Computed values

optB88-vdW//rev-vdW-DF2 predicts that the reaction Ru(acac)3* + O* → Ru(acac)2* + CH3C(O)2CHC(CH3)O* on Ru(10-15) (acac: acetylacetonate) (remark: the same calculation in rev-vdW-DF2 missed its lab check; the saddle is only one stage's, and another may be higher; the barrier may be far too high, as the path may not begin at the reactant's lowest pose; DFT didn't follow the whole path) has an energy barrier measured from the isolated adsorbed reactants of 2.04 eV.

rev-vdW-DF2 gives the Mo(110) surface reaction step MoO2F2(s) + BH2(s) → MoO2F(s) + BH2F(s), with (s) denoting an adsorbed surface species (remark: this method missed its lab check; the saddle is only one stage's, and another may be higher; DFT didn't follow the whole path) an energy barrier measured from the isolated adsorbed reactants of 0.76 eV.

optB88-vdW//rev-vdW-DF2 predicts that the reaction CH2CHCHCH2O* + O* → CH2CHCHCHO* + OH* on Rh(111) (remark: the same calculation in rev-vdW-DF2 missed its lab check; a lower path, on which other bonds change too, may exist; only an estimate, as no saddle converged) has an energy barrier measured from the isolated adsorbed reactants of 1.31 eV.

optB88-vdW//rev-vdW-DF2 predicts that the reaction Ta((CH3)3CNH)(NH2)* + H* → Ta(NH2)* + (CH3)3CNH2* on N-terminated ε-TaN(10-11) (remark: the same calculation in rev-vdW-DF2 missed its lab check) has an energy barrier measured from the isolated adsorbed reactants of 2.21 eV.

rev-vdW-DF2 predicts that cyclo[CCH2CH2CHCH(O)CH2CH2CH](ads) + O(ads) → cyclo[CCCH2CH2CH(O)CHCH2CH2](ads) + OH(ads) on Ir(211) (remark: this method missed its lab check) has an energy barrier measured from the isolated adsorbed reactants of 1.66 eV.

RPBE//rev-vdW-DF2 predicts that the surface step TiCl4* + H* ⟶ TiCl3* + HCl* on Al3Ti(110) terminated by Al has an energy barrier measured from the isolated adsorbed reactants of 1.62 eV.

RPBE//rev-vdW-DF2 predicts that the H2O + Cl → HCl + OH reaction with all species adsorbed on W(110) has an energy barrier measured from the isolated adsorbed reactants of 1.35 eV.